Simulation summary

6-fold site of α-AlF3(01-12), reaction Al* + 3 F* + 3 SiCl4(g) → Al vacancy + AlCl3(g) + 3 SiFCl3(g) at a top Al atom (originally bonded to 6 F), 1.92 nm² surface cell by r2SCAN+rVV10 (remark: this method missed its lab check on which materials etch) → overall reaction energy per atom removed 4.80 eV